Q: What does scalar-relativistic LDA give for a pair of neutral Cd and Lu atoms in vacuum (energies in the center-of-mass system, collision at zero impact parameter, lowest state found) (remark: not checked against measurements)?
A: The distance of closest approach (at 1000 eV) is 0.722 Å and the distance of closest approach (at 3000 eV) is 0.532 Å.

Task: estimate the scalar-relativistic Hartree-Fock result for a pair of neutral Rh and In atoms in vacuum (zero of energy at infinitely separated atoms, lowest electronic state obtained) (remark: not checked against measurements).
Answer: interaction energy (1.4 Å apart) 47.63 eV, interaction energy (1.5 Å apart) 31.43 eV, interaction energy (1.6 Å apart) 20.76 eV, interaction energy (1.8 Å apart) 8.726 eV, interaction energy (2 Å apart) 3.384 eV and interaction energy (2.2 Å apart) 1.234 eV

Task: estimate the DD-PBE0 on HSE06 geometries result for a substitutional N impurity at the O site in rutile stannic oxide (charge 0, spin 1/2, about C2v symmetry, nucleus: Sn with 6 O at 2.04 to 2.07 Å, 4.7 Å from the atom with the most spin) (remark: the isotropic part lacks core polarization).
Answer: isotropic ¹¹⁹Sn hyperfine coupling a 22.8 MHz and axial ¹¹⁹Sn hyperfine coupling b (A∥ = a + 2b) 0.62 MHz

Task: estimate the HSE result for a substitutional Mg impurity at the Zr site in baddeleyite (zirconium oxide) (charge -1, spin 1/2, about C1 symmetry, nucleus: Zr with 7 O at 2.05 to 2.25 Å, 2.25 Å from the atom with the most spin) (remark: this charge is never the stable one; the isotropic part is numerically unsure by about 3 MHz; the isotropic part lacks core polarization).
Answer: principal ⁹¹Zr hyperfine value (smallest in size) 8.76 MHz, principal ⁹¹Zr hyperfine value (middle in size) 9.40 MHz and principal ⁹¹Zr hyperfine value (largest in size) 10.8 MHz

Task: estimate the RPBE-D3//r2SCAN+rVV10 result for adsorbed SiH2I2 on bare amorphous InGaZnO4 (coverage 0.86 per nm², reacted: split into SiH2I (on O) and I (on Zn), 1 I-Si bond opened) (remark: not checked against measurements; one small patch, and a learned potential made the glass; other products may be lower).
Answer: reactive adsorption energy from the gas (negative if exothermic) -2.79 eV

Q: What does ωB97M-V//ωB97X-D3(BJ) give for bond cleavage in the gas-phase In(CF3) anion yielding neutral In and the CF3 anion (remark: not checked against measurements)?
A: The dissociation energy at 0 K is 1.43 eV.

Q: What does rev-vdW-DF2 give for the Sc-terminated ScSi(010) slab with one Al atom substituted for Sc in its uppermost atomic plane (axes c < a < b)?
A: The height of Al above the clean surface's top atoms is -0.22 Å, the displacement of Al from the lattice site is 0.22 Å, the distance from Al to the nearest Si is 2.71 Å, the distance from Al to the nearest Sc is 3.01 Å, the Bader charge of Al is 1.00 e and the largest displacement of a host atom is 0.05 Å.

Q: What does LAK give for Pt2ScSi (Cmcm, orthorhombic) (DFT-r2SCAN optimised structure, a0 < c0 < b0)?
A: The mean Fermi velocity is 6.55 ×10⁵ m/s.

Q: What does a collision-limit estimate on ωB97M-V//PBE0-D3(BJ) give for the gas-phase reaction GaMe2(SiH3) → GaMe(SiH3) + Me (remark: not checked against measurements)?
A: The log10 of an upper bound on the high-pressure rate constant in s⁻¹ (200 °C) is -16.1, the log10 of an upper bound on the high-pressure rate constant in s⁻¹ (300 °C) is -10.2 and the log10 of an upper bound on the high-pressure rate constant in s⁻¹ (400 °C) is -6.0.

Task: estimate the ωB97X-D3(BJ) result for the ligand redistribution ScCl3(g) + Zn(C2H5)2(g) → Sc(C2H5)Cl2(g) + Zn(C2H5)Cl(g).
Answer: reaction entropy at 298 K and 1 bar 9.4 J/(mol K) and zero-point contribution to the reaction enthalpy -2.8 kJ/mol

Q: What does ωB97M-V without VV10//ωB97X-D3(BJ) give for gaseous GaH3(OMe2) (name: (dimethyl ether)trihydridogallium)?
A: The dipole moment is 4.10 D.

Q: What does r²SCAN give for Cl on O's site next to interstitial H in α-Al2O3 (R-3c) (charge 0, C1 symmetry, atom: the defect's H, with 2 Al as neighbours)?
A: The single-atom (Einstein) wavenumber (stiffest axis, with all other atoms held) is 2519 cm-1, the single-atom (Einstein) wavenumber (middle axis, with all other atoms held) is 1295 cm-1 and the single-atom (Einstein) wavenumber (softest axis, with all other atoms held) is 1282 cm-1.

Task: estimate the PBE0-D3(BJ)//ωB97X-D3(BJ) result for gaseous Si(NMe2)(OEt) (name: (dimethylamido)(ethoxo)silicon) (remark: not checked against measurements).
Answer: vertical ionization energy 8.36 eV and adiabatic ionization energy 7.80 eV

Q: What does RPBE//rev-vdW-DF2 give for the reaction Ir(EtCp)* → Ir* + (EtCp)* on Si-terminated IrSi(011) (axes b < a < c) (remark: DFT didn't follow the whole path)?
A: The activation barrier from the adsorbed reactant is 2.88 eV.

Q: What does rev-vdW-DF2 give for Mo(PF2)(PF3) adsorbed on Mo(110) (remark: some starts fell apart, so it may be short-lived)?
A: The shortest bond from adsorbate Mo to surface Mo is 2.48 Å, the shortest bond from adsorbate P to surface Mo is 2.28 Å, the shortest bond from adsorbate F to surface Mo is 2.30 Å, the longest Mo-P bond length within the adsorbate is 2.90 Å, the longest F-P bond length within the adsorbate is 1.75 Å and the Mo-F bond length within the adsorbate is 2.26 Å.

Task: estimate the PBEsol on rescaled r2SCAN geometries result for F bound to the Al vacancy in purple gold (AuAl2) (Fm-3m, cubic) (F with 1 neighboring Al, incl. vacancy formation, μ_F from HF with H2 released, μ_Al from pure Al) (remark: not checked against measurements; it has a very soft mode at the vacancy, so its vibrations are rough).
Answer: solution energy (with zero-point energy from r2SCAN) 2.13 eV